{"compound": "orthorhombic NaAuClI", "space_group": "Pmm2", "system": "on the lattice of CuAuClI", "method": "PBE+D3(BJ)", "mean distance from the Na site to its 8 nearest neighbours [Å]": 2.792}